At the r2SCAN+rVV10 level, La4N2Se3 (Pnma) shows a calculated band gap of 1.9 eV.

At the r2SCAN meta-GGA level, CrFeCo2 (Imm2) shows a calculated band gap of 0.0 eV.